Simulation summary

According to r2SCAN, Ca3Zn3Al (space group C2/m) has an average QTAIM atomic volume of Ca of 16.3 Å³, an average QTAIM atomic volume of Zn of 33.1 Å³ and an average QTAIM atomic volume of Al of 21.3 Å³.
According to r2SCAN+rVV10, Tl2PuBr6 (space group P-31m) has an average QTAIM atomic volume of Tl of 32.9 Å³, an average QTAIM atomic volume of Pu of 19.3 Å³ and an average QTAIM atomic volume of Br of 39.8 Å³.
At the r2SCAN level, Sc6P2SeS3 (space group C2/m) shows an average QTAIM atomic volume of Sc of 10.8 Å³, an average QTAIM atomic volume of P of 26.8 Å³, an average QTAIM atomic volume of Se of 27.8 Å³ and an average QTAIM atomic volume of S of 25.5 Å³.
At the r2SCAN+rVV10 level, Sb4O5F2 (space group P2_1/c) shows an average QTAIM atomic volume of Sb of 21.2 Å³, an average QTAIM atomic volume of O of 15.0 Å³ and an average QTAIM atomic volume of F of 16.9 Å³.
At the r2SCAN+rVV10 level, CsRb4CuP2 (space group P63/mmc) shows an average QTAIM atomic volume of Cs of 37.0 Å³, an average QTAIM atomic volume of Rb of 31.8 Å³, an average QTAIM atomic volume of Cu of 23.1 Å³ and an average QTAIM atomic volume of P of 46.1 Å³.
According to r2SCAN, MgO (space group P3m1) has an average QTAIM atomic volume of Mg of 5.1 Å³ and an average QTAIM atomic volume of O of 18.6 Å³.
According to r2SCAN, Pr2Co5B2 (space group Cmcm) has an average QTAIM atomic volume of Pr of 17.9 Å³, an average QTAIM atomic volume of Co of 13.0 Å³ and an average QTAIM atomic volume of B of 8.6 Å³.
At the r2SCAN level, La2YRh4Ga3 (space group P-4m2) shows an average QTAIM atomic volume of La of 22.1 Å³, an average QTAIM atomic volume of Y of 15.4 Å³, an average QTAIM atomic volume of Rh of 23.1 Å³ and an average QTAIM atomic volume of Ga of 16.6 Å³.
According to r2SCAN+rVV10, HgZn2In2I6 (space group P-1) has an average QTAIM atomic volume of Hg of 38.1 Å³, an average QTAIM atomic volume of Zn of 15.0 Å³, an average QTAIM atomic volume of In of 30.8 Å³ and an average QTAIM atomic volume of I of 45.9 Å³.
According to r2SCAN, V2GeC MAX phase has an average QTAIM atomic volume of V of 8.9 Å³, an average QTAIM atomic volume of Ge of 18.2 Å³ and an average QTAIM atomic volume of C of 10.8 Å³.
At the r2SCAN+rVV10 level, SnGe2Se3 (space group P2_1/m) shows an average QTAIM atomic volume of Sn of 23.4 Å³, an average QTAIM atomic volume of Ge of 19.7 Å³ and an average QTAIM atomic volume of Se of 28.0 Å³.
According to r2SCAN, MnRuBe4 (space group F-43m) has an average QTAIM atomic volume of Mn of 11.1 Å³, an average QTAIM atomic volume of Ru of 23.2 Å³ and an average QTAIM atomic volume of Be of 2.6 Å³.
At the r2SCAN level, ZrPtGa (space group P-62m) shows an average QTAIM atomic volume of Zr of 13.6 Å³, an average QTAIM atomic volume of Pt of 24.2 Å³ and an average QTAIM atomic volume of Ga of 15.1 Å³.
At the r2SCAN level, ZrFe3Zn9 (space group C2/m) shows an average QTAIM atomic volume of Zr of 15.9 Å³, an average QTAIM atomic volume of Fe of 13.1 Å³ and an average QTAIM atomic volume of Zn of 14.4 Å³.
At the r2SCAN level, Cu3ScSe3 (space group R-3) shows an average QTAIM atomic volume of Cu of 13.4 Å³, an average QTAIM atomic volume of Sc of 10.9 Å³ and an average QTAIM atomic volume of Se of 26.1 Å³.
At the r2SCAN+rVV10 level, C14H17N5 (space group P-1) shows an average QTAIM atomic volume of C of 9.3 Å³, an average QTAIM atomic volume of H of 6.1 Å³ and an average QTAIM atomic volume of N of 13.8 Å³.
At the r2SCAN level, Ti2Ta2Mo (space group C2/m) shows an average QTAIM atomic volume of Ti of 11.8 Å³, an average QTAIM atomic volume of Ta of 20.7 Å³ and an average QTAIM atomic volume of Mo of 20.4 Å³.
According to r2SCAN+U, TlHg2UCl6 (space group Fm-3m) has an average QTAIM atomic volume of Tl of 33.5 Å³, an average QTAIM atomic volume of Hg of 50.6 Å³, an average QTAIM atomic volume of U of 17.3 Å³ and an average QTAIM atomic volume of Cl of 34.9 Å³.
At the r2SCAN+U level, MgVSi2O6 (space group C2/c) shows an average QTAIM atomic volume of Mg of 4.6 Å³, an average QTAIM atomic volume of V of 11.2 Å³, an average QTAIM atomic volume of Si of 2.8 Å³ and an average QTAIM atomic volume of O of 14.6 Å³.
According to r2SCAN+rVV10, Bi2Se3 (space group P-3m1) has an average QTAIM atomic volume of Bi of 24.1 Å³ and an average QTAIM atomic volume of Se of 33.2 Å³.
According to r2SCAN, BaRh2GeP (space group I4mm) has an average QTAIM atomic volume of Ba of 26.5 Å³, an average QTAIM atomic volume of Rh of 18.3 Å³, an average QTAIM atomic volume of Ge of 21.6 Å³ and an average QTAIM atomic volume of P of 19.6 Å³.
According to r2SCAN, KCuCoSe3 (space group P21/m) has an average QTAIM atomic volume of K of 21.4 Å³, an average QTAIM atomic volume of Cu of 12.7 Å³, an average QTAIM atomic volume of Co of 10.5 Å³ and an average QTAIM atomic volume of Se of 28.4 Å³.
At the r2SCAN level, CaVSbO6 (space group P-31c) shows an average QTAIM atomic volume of Ca of 12.4 Å³, an average QTAIM atomic volume of V of 6.2 Å³, an average QTAIM atomic volume of Sb of 9.0 Å³ and an average QTAIM atomic volume of O of 14.3 Å³.
At the r2SCAN level, Pd6Ag5Al (space group Cmmm) shows an average QTAIM atomic volume of Pd of 17.3 Å³, an average QTAIM atomic volume of Ag of 15.7 Å³ and an average QTAIM atomic volume of Al of 6.8 Å³.
At the r2SCAN level, Zr3Pd2CuAl3 (space group P-62m) shows an average QTAIM atomic volume of Zr of 14.6 Å³, an average QTAIM atomic volume of Pd of 25.6 Å³, an average QTAIM atomic volume of Cu of 23.7 Å³ and an average QTAIM atomic volume of Al of 12.4 Å³.
At the r2SCAN+rVV10 level, Ba2GaAmSe5 (space group P-1) shows an average QTAIM atomic volume of Ba of 27.2 Å³, an average QTAIM atomic volume of Ga of 13.6 Å³, an average QTAIM atomic volume of Am of 21.6 Å³ and an average QTAIM atomic volume of Se of 35.3 Å³.
According to r2SCAN, SrRh2Al3 (space group Cmcm) has an average QTAIM atomic volume of Sr of 19.8 Å³, an average QTAIM atomic volume of Rh of 29.9 Å³ and an average QTAIM atomic volume of Al of 11.3 Å³.
At the r2SCAN level, CaCu5In2 (space group Immm) shows an average QTAIM atomic volume of Ca of 14.1 Å³, an average QTAIM atomic volume of Cu of 16.1 Å³ and an average QTAIM atomic volume of In of 22.8 Å³.
At the r2SCAN level, Nb4GaC3 (space group P6_3/mmc) shows an average QTAIM atomic volume of Nb of 12.3 Å³, an average QTAIM atomic volume of Ga of 19.6 Å³ and an average QTAIM atomic volume of C of 11.4 Å³.
At the r2SCAN level, Pa3NpN7 (space group Cmcm) shows an average QTAIM atomic volume of Pa of 16.2 Å³, an average QTAIM atomic volume of Np of 15.2 Å³ and an average QTAIM atomic volume of N of 13.0 Å³.
At the r2SCAN level, Sr3Rh4Sb4 (space group Immm) shows an average QTAIM atomic volume of Sr of 19.1 Å³, an average QTAIM atomic volume of Rh of 24.5 Å³ and an average QTAIM atomic volume of Sb of 28.2 Å³.
According to r2SCAN, V2SnC (space group R-3m) has an average QTAIM atomic volume of V of 9.9 Å³, an average QTAIM atomic volume of Sn of 23.5 Å³ and an average QTAIM atomic volume of C of 11.8 Å³.